Within DD-PBE0, C6H5NSe3 in P2_1/m, monoclinic (at 1 GPa) is found to have a calculated minimum direct band gap of 1.607 eV.